Relaxed structures from a DFT study of perovskite BaZrO3 with 2 interstitial H and 1 Ba vacancy in 8 formula units; lowest arrangement found, stress-free

They can include metastable forms, forms that only their symmetry keeps from distorting, and reference structures, such as a clean host or a free molecule. Many lattices were held, and may come from another functional. Learned potentials proposed many of the starting structures, and made any amorphous part.

A crystal, started in the perovskite structure (Ba7Zr8H2O24), loosely relaxed in PBEsol with the lattice free:
{"group": "C2", "cell": {"a": 11.812, "b": 11.833, "c": 8.331, "beta": 90.24}, "sites": [["Ba", "2a", 0, 0.0066, 0], ["Ba", "2b", 0, 0.0089, 0.5], ["Ba", "2b", 0, 0.4963, 0.5], ["Ba", "4c", 0.245, 0.2494, 0.5014], ["Ba", "4c", 0.2474, 0.2521, 0.0036], ["H", "4c", 0.0609, 0.5603, 0.8625], ["O", "2a", 0, 0.2415, 0], ["O", "2a", 0, 0.7711, 0], ["O", "2b", 0, 0.2427, 0.5], ["O", "2b", 0, 0.7276, 0.5], ["O", "4c", 0.104, 0.604, 0.7839], ["O", "4c", 0.1119, 0.1118, 0.749], ["O", "4c", 0.1133, 0.8869, 0.2699], ["O", "4c", 0.1192, 0.3811, 0.2656], ["O", "4c", 0.136, 0.8591, 0.7316], ["O", "4c", 0.1388, 0.3614, 0.7415], ["O", "4c", 0.1404, 0.6406, 0.2389], ["O", "4c", 0.1405, 0.1363, 0.2463], ["O", "4c", 0.2354, 0.9877, 0.9998], ["O", "4c", 0.2416, 0.5138, 0.5038], ["Zr", "4c", 0.0003, 0.2542, 0.753], ["Zr", "4c", 0.0046, 0.7554, 0.2497], ["Zr", "4c", 0.2452, 0.9958, 0.2494], ["Zr", "4c", 0.2467, 0.5017, 0.2466]]}

A crystal, started in the perovskite structure (Ba7Zr8H2O24), loosely relaxed in PBEsol with the lattice free:
{"group": "Cmmm", "cell": {"a": 11.772, "b": 11.788, "c": 8.408}, "sites": [["Ba", "2a", 0, 0, 0], ["Ba", "2c", 0, 0.5, 0.5], ["Ba", "2d", 0, 0, 0.5], ["Ba", "4e", 0.25, 0.25, 0], ["Ba", "4f", 0.25, 0.25, 0.5], ["H", "4i", 0, 0.3697, 0], ["O", "4g", 0.2444, 0.5, 0], ["O", "4h", 0.2305, 0, 0.5], ["O", "4i", 0, 0.2865, 0], ["O", "4j", 0, 0.2344, 0.5], ["O", "16r", 0.1224, 0.1265, 0.2294], ["O", "16r", 0.129, 0.3712, 0.2735], ["Zr", "8n", 0, 0.251, 0.2593], ["Zr", "8o", 0.2471, 0.5, 0.2467]]}

A crystal, started in the perovskite structure (Ba7Zr8H2O24), relaxed in PBEsol with the lattice free:
{"group": "Pmm2", "cell": {"a": 8.301, "b": 8.411, "c": 8.345}, "sites": [["Ba", "1a", 0, 0, 0.0052], ["Ba", "1a", 0, 0, 0.4743], ["Ba", "1b", 0, 0.5, 0.4821], ["Ba", "1b", 0, 0.5, 0.9929], ["Ba", "1c", 0.5, 0, 0.0012], ["Ba", "1c", 0.5, 0, 0.4818], ["Ba", "1d", 0.5, 0.5, 0.4843], ["H", "2f", 0.3599, 0.5, 0.8725], ["O", "2e", 0.2127, 0, 0.7305], ["O", "2e", 0.2564, 0, 0.2575], ["O", "2f", 0.2316, 0.5, 0.239], ["O", "2f", 0.2945, 0.5, 0.7749], ["O", "2g", 0, 0.2369, 0.249], ["O", "2g", 0, 0.2905, 0.743], ["O", "2h", 0.5, 0.2098, 0.7406], ["O", "2h", 0.5, 0.2482, 0.2567], ["O", "4i", 0.2418, 0.2316, 0.9924], ["O", "4i", 0.2497, 0.2686, 0.4975], ["Zr", "4i", 0.2495, 0.2392, 0.742], ["Zr", "4i", 0.2527, 0.2541, 0.2381]]}

A crystal, started in the perovskite structure (Ba7Zr8H2O24), relaxed in r2SCAN+rVV10 with the lattice free:
{"group": "Pmm2", "cell": {"a": 8.329, "b": 8.445, "c": 8.368}, "sites": [["Ba", "1a", 0, 0, 0.0053], ["Ba", "1a", 0, 0, 0.476], ["Ba", "1b", 0, 0.5, 0.4832], ["Ba", "1b", 0, 0.5, 0.9945], ["Ba", "1c", 0.5, 0, 0.0017], ["Ba", "1c", 0.5, 0, 0.4829], ["Ba", "1d", 0.5, 0.5, 0.4845], ["H", "2f", 0.359, 0.5, 0.8693], ["O", "2e", 0.2164, 0, 0.7321], ["O", "2e", 0.2545, 0, 0.2558], ["O", "2f", 0.2347, 0.5, 0.2407], ["O", "2f", 0.2929, 0.5, 0.774], ["O", "2g", 0, 0.2401, 0.248], ["O", "2g", 0, 0.2874, 0.7428], ["O", "2h", 0.5, 0.213, 0.7403], ["O", "2h", 0.5, 0.2465, 0.2555], ["O", "4i", 0.2419, 0.2331, 0.9925], ["O", "4i", 0.2497, 0.2666, 0.4976], ["Zr", "4i", 0.2499, 0.2392, 0.7427], ["Zr", "4i", 0.2529, 0.2542, 0.2383]]}

A crystal, started in the perovskite structure (Ba7Zr8H2O24), relaxed in LDA with the lattice free:
{"group": "Pmm2", "cell": {"a": 8.238, "b": 8.337, "c": 8.286}, "sites": [["Ba", "1a", 0, 0, 0.0045], ["Ba", "1a", 0, 0, 0.4744], ["Ba", "1b", 0, 0.5, 0.4819], ["Ba", "1b", 0, 0.5, 0.993], ["Ba", "1c", 0.5, 0, 0.0009], ["Ba", "1c", 0.5, 0, 0.482], ["Ba", "1d", 0.5, 0.5, 0.4849], ["H", "2f", 0.3605, 0.5, 0.8752], ["O", "2e", 0.211, 0, 0.73], ["O", "2e", 0.2573, 0, 0.2577], ["O", "2f", 0.2297, 0.5, 0.2382], ["O", "2f", 0.2962, 0.5, 0.7756], ["O", "2g", 0, 0.2352, 0.2491], ["O", "2g", 0, 0.2926, 0.7426], ["O", "2h", 0.5, 0.2086, 0.7401], ["O", "2h", 0.5, 0.2486, 0.2577], ["O", "4i", 0.2415, 0.2314, 0.992], ["O", "4i", 0.2496, 0.2697, 0.497], ["Zr", "4i", 0.2494, 0.2398, 0.7418], ["Zr", "4i", 0.2526, 0.2539, 0.2381]]}
